Calculated properties

## orthorhombic Ag2SnSeTe2 (space group #36)
HISS results
remark: doubtful
hole effective mass (harmonic mean over directions): 0.498 m_e

## triclinic ordered CsBeBr1.5Cl1.5 (space group #1)
optPBE-vdW results
remark: doubtful
hole effective mass (harmonic mean over directions): 3.502 m_e

## Ca2SrHf2O7 (space group I4/mmm)
GGA-PBEsol results
hole effective mass (harmonic mean over directions): 1.367 m_e

## tetragonal RbKMgCl4 (space group #107)
OFR2 results
hole effective mass (harmonic mean over directions): 2.288 m_e

## monoclinic ordered FrRb0.5K1.5H3 (space group #8)
MGGAC results
hole effective mass (harmonic mean over directions): 0.960 m_e

## Ag2ZnCl4 (space group I-42m)
GFN1-xTB (tight binding) results
remark: doubtful
hole effective mass (harmonic mean over directions): 2.417 m_e

## triclinic CdAl2Se3Te (space group #1)
r²SCAN results
remark: doubtful
hole effective mass (harmonic mean over directions): 1.197 m_e

## monoclinic Na2Al2OSe3 (space group #5)
GGA-PBEsol results
hole effective mass (harmonic mean over directions): 1.131 m_e
Voigt–Reuss–Hill shear modulus: 13.82 GPa
polycrystalline Young's modulus (Hill): 36.54 GPa
polycrystalline Poisson's ratio ν (Hill average): 0.322
longitudinal sound velocity v_l (polycrystalline): 3.955 km/s

## monoclinic Ba3Sr3Se2Te4 (space group #5)
r²SCAN results
hole effective mass (harmonic mean over directions): 0.441 m_e
highest phonon frequency at q = 0 for the cell used in the calculation: 141.2 cm^-1
E_mix (ref. Sr3SeTe2 and Ba3SeTe2, both Immm): 13.79 meV per atom

## CsLi2Bi (space group Pmmn)
HLE17 results
remark: doubtful
hole effective mass (harmonic mean over directions): 0.491 m_e

## monoclinic Lu4N2O3 (space group #12)
GGA-PBEsol results
hole effective mass (harmonic mean over directions): 2.173 m_e
Voigt–Reuss–Hill shear modulus: 68.18 GPa
polycrystalline Young's modulus (Hill): 175.0 GPa
polycrystalline Poisson's ratio ν (Hill average): 0.283
longitudinal sound velocity v_l (polycrystalline): 4.740 km/s

## rhombohedral ordered Mg0.5Cd0.25Zn0.25S (space group #160)
GGA-PBEsol results
hole effective mass (harmonic mean over directions): 1.173 m_e
Voigt–Reuss–Hill shear modulus: 44.45 GPa
polycrystalline Young's modulus (Hill): 113.4 GPa
elastic stiffness coefficient c11: 140.5 GPa
elastic stiffness coefficient c12: 59.10 GPa

## trigonal CaAl2C2 (space group #164)
GGA-PBEsol results
hole effective mass (harmonic mean over directions): 0.467 m_e
Voigt–Reuss–Hill shear modulus: 112.4 GPa
polycrystalline Young's modulus (Hill): 261.8 GPa
elastic stiffness coefficient c11: 305.4 GPa
elastic stiffness coefficient c12: 63.91 GPa

## tetragonal ordered BaZr0.5Ti0.5N2 (space group #99)
r²SCAN results
hole effective mass (harmonic mean over directions): 0.563 m_e

## Na2CdSe2 (space group P3m1)
SOGGA results
hole effective mass (harmonic mean over directions): 0.239 m_e

## orthorhombic ordered LiSn0.5Ge0.5SeS (space group #42)
r²SCAN+SOC results
hole effective mass (harmonic mean over directions): 0.541 m_e

## Li3BiS4 (space group I-42m)
r²SCAN results
hole effective mass (harmonic mean over directions): 0.671 m_e
highest phonon frequency at q = 0 for the cell used in the calculation: 387.2 cm^-1

## orthorhombic ordered AlP0.25As0.25Sb0.5 (space group #38)
HSE03 results
hole effective mass (harmonic mean over directions): 0.235 m_e

## tetragonal Mg4Zn2GeO8 (space group #139)
r²SCAN+D3(BJ)-ATM results
remark: doubtful
hole effective mass (harmonic mean over directions): 0.965 m_e

## monoclinic ordered Y2Se0.5S1.5Te (space group #5)
r²SCAN results
hole effective mass (harmonic mean over directions): 0.433 m_e
highest phonon frequency at q = 0 for the cell used in the calculation: 316.1 cm^-1
E_mix (ref. Y2Se2Te and Y2S2Te, both Immm): 4.376 meV per atom

## rhombohedral RbK4AgSb2 (space group #166)
GGA-PBEsol results
hole effective mass (harmonic mean over directions): 0.788 m_e
Voigt–Reuss–Hill shear modulus: 6.21 GPa
polycrystalline Young's modulus (Hill): 16.56 GPa
elastic stiffness coefficient c11: 31.77 GPa
elastic stiffness coefficient c12: 12.58 GPa

## monoclinic Mn3ZnS2Te2 (space group #6)
r²SCAN results
hole effective mass (harmonic mean over directions): 0.909 m_e
largest on-site spin moment: 4.387 Bohr magnetons

## hexagonal BaInBO3F2 (space group #176)
r²SCAN results
remark: doubtful
hole effective mass (harmonic mean over directions): 2.961 m_e

## Mg3BeP2N6 (space group P1)
GLLB-SC results
hole effective mass (harmonic mean over directions): 1.628 m_e

## trigonal ordered LiBa0.5Ca0.5Sb (space group #164)
optB88-vdW results
hole effective mass (harmonic mean over directions): 0.168 m_e
Voigt–Reuss–Hill shear modulus: 29.23 GPa
polycrystalline Young's modulus (Hill): 69.14 GPa
elastic stiffness coefficient c11: 82.37 GPa
elastic stiffness coefficient c12: 15.26 GPa

## rhombohedral ScBiS3 (space group #161)
r²SCAN results
hole effective mass (harmonic mean over directions): 0.987 m_e

## rhombohedral LuSc3O6 (space group #146)
r²SCAN results
remark: doubtful
hole effective mass (harmonic mean over directions): 2.003 m_e

## tetragonal KGaSiS4 (space group #82)
GGA-PBEsol results
hole effective mass (harmonic mean over directions): 1.692 m_e
Voigt–Reuss–Hill shear modulus: 14.04 GPa
polycrystalline Young's modulus (Hill): 35.52 GPa
elastic stiffness coefficient c11: 54.81 GPa
elastic stiffness coefficient c12: 14.28 GPa

## orthorhombic ScZnAlO4 (space group #74)
r²SCAN results
remark: doubtful
hole effective mass (harmonic mean over directions): 1.158 m_e

## monoclinic LiCuSi4P6 (space group #8)
HSE06 results
hole effective mass (harmonic mean over directions): 0.549 m_e
E_mix (ref. CuSi2P3 and LiSi2P3, both Imm2): 3.482 meV per atom

## rhombohedral Ga6NP4As (space group #146)
r²SCAN+D3(BJ)+SOC results
hole effective mass (harmonic mean over directions): 0.336 m_e

## triclinic ordered WOI1.5Br2.5 (space group #1)
r²SCAN+rVV10 results
remark: doubtful
hole effective mass (harmonic mean over directions): 0.817 m_e